DFT results

| compound | symmetry | case | experiment | method | remark | result |
|---|---|---|---|---|---|---|
| Ge7Si4C | Cm | neutral antisite silicon on the germanium sublattice (site 5 of 7), 36-atom simulation cell, with respect to the elemental phases | - | PET-OMAD-S (machine-learned potential) | - | E_form -0.07 eV |
| Ca5InSi2 | Fmmm | neutral silicon monovacancy, 32-atom simulation cell, with respect to the elemental phases | - | DFT-PBEsol | - | E_form 1.53 eV |
| Al2S2Se | I41md | - | - | DFT-HSE06 | - | computed bandgap 3.87 eV |
| Al4In2PSb5 | Aem2 | - | - | AM05 | doubtful: it includes the strain energy of another functional's geometry | ΔHf -0.13 eV/atom |
| TiWCr2N2 | P4mm | (110) surface, 6.2 Å film | - | DFT (LDA) | - | average DOS within approximately ±0.2 eV of the Fermi level 0.665 states/eV per atom |
| C40 CrSi2 | - | - | band gap 0.3 eV (approximate value) | PBEsol+U | - | computed widest DOS gap near the Fermi level EF 0.850 eV; computed energy of the lowest unoccupied state relative to the highest occupied state 0.850 eV |
| Au5Ag6Cu (001) | Immm | 18.1 Å thick | - | DFT-HSE06 | - | computed bandgap 0.00 eV |
| SnGe3Si6 | Cm | - | - | DFT-r2SCAN | - | a-axis lattice constant 6.883 Å; b lattice parameter 3.974 Å; c-axis length 16.42 Å |
| MnCo4 | I4/m | - | - | MEAM (force field) | - | bulk modulus 189 GPa |
| Rb2PdI6 (101) | I4/m | 6.3 Å thick | - | LAK | - | VBM depth below vacuum 5.83 eV |
| NaCoNi2O6 (010) | C2/m | 12.5 Å thick | - | DFT-r2SCAN | - | E_vac − E_CBM 5.24 eV |
| Sr4Ca3Au2 (010) | C2/m | 8.3 Å thick | - | BEEF-vdW | - | vacuum work function 2.77 eV |
| LiCaGaF6 | P312 | - | - | PET-MAD-S 1.6+D3(BJ) (machine-learned potential) | without LO-TO splitting | highest optical phonon frequency at Γ 553 cm^-1 |
| TaReSi (10-10) | P-62m | 5.9 Å thick | - | DFT-PBEsol | - | average DOS within approximately ±0.2 eV of the Fermi level 0.878 states/eV per atom |
| MgLa2 (110) | P4/mmm | 5.3 Å thick | - | HSEsol | - | computed bandgap 0.00 eV |
| InGaWO6 | P-421m | - | - | PET-OMat-S (machine-learned potential) | - | C44 74.97 GPa; Poisson's ratio from the Hill-averaged bulk and shear moduli 0.298; longitudinal acoustic velocity (polycrystalline average) 6.309 km/s; polycrystalline shear wave velocity 3.381 km/s; Debye temperature from elastic wave velocities 493.0 K |
| TaPd | P4/mmm | neutral Ta vacancy, 32-atom cell, Ta-rich | - | OFR2 | doubtful: it includes the strain energy of another functional's geometry | E_form 2.20 eV |
| Co2PdNi | P3m1 | - | - | MACE-MPA-0 (machine-learned potential) | - | C44 54.61 GPa; Poisson's ratio from the Hill-averaged bulk and shear moduli 0.330 |
| La2Si2O7 | C2/m | - | - | r2SCAN+D4 | - | average electron effective mass 0.68 m₀ |
| LaRhSi | P213 | - | - | vdW-DF2 | - | average DOS within approximately ±0.4 eV of the Fermi level 0.480 states/eV per atom |
| PdNi2InSb (11-20) | P3m1 | 6.3 Å thick | - | DFT-r2SCAN | - | mean nearest-neighbour (NN) spacing 2.539 Å; film thickness measured between the outermost atomic centers 4.438 Å; min. internuclear distance 2.417 Å |
| CaTiF6 | - | (001) film, about 8 Å thick, with Br for the outermost F | - | DFT-r2SCAN | - | computed bandgap 3.00 eV |
| Ti3VC2N2 | Cm | - | - | BEEF-vdW | - | average DOS within approximately ±0.2 eV of the Fermi level 0.440 states/eV per atom |
| Fe9S8 | Fm-3m | - | - | SOGGA | doubtful | average DOS within approximately ±0.4 eV of the Fermi level 1.007 states/eV per atom; spin polarization near the Fermi level -54.94 %; largest atomic spin magnetic moment 1.108 μB |